Simulation summary

α-cristobalite SiO2(101) with 4.9 Cl per nm², etch step (*O)3SiCl + HF(g) + H2O(g) → (*O)3SiF + HCl(g) + H2O(g) (HF replacing Cl, with H2O as the proton's relay), 1.63 nm² cell | r²SCAN+rVV10 (remark: not checked against measurements) | E(slab with both reactants co-adsorbed) − E(slab) − ΣE(isolated molecules): -0.88 eV | net energy change from isolated reactants to isolated products: -0.55 eV | relative energy of the adsorbed product state (separated reactants = 0): -1.22 eV | energy to remove the two co-adsorbed product molecules to the gas phase: 0.67 eV